HSE06 predicts that tetragonal MgHg4STe4 (I-4m2) ((001) plane strained biaxially by -1.5%) has a computed minimum direct energy gap of 0.465 eV, a strain energy E_s of 2.059 meV atom⁻¹ and an average in-plane stress (σ_xx + σ_yy)/2 (tensile > 0) of -0.672 GPa.
B3PW91 gives orthorhombic Mg2CdS2Se (Cmc2_1) a computed minimum direct energy gap of 3.712 eV.
GGA-PBEsol gives cubic TaNiCuZn (F-43m) (remark: without LO-TO splitting) a highest optical phonon frequency at Γ of 211 1/cm.
HSE06 gives HfNbV2C4 (Cmmm) (remark: doubtful: it includes the strain energy of another functional's geometry) an E_f of -0.57 eV atom⁻¹.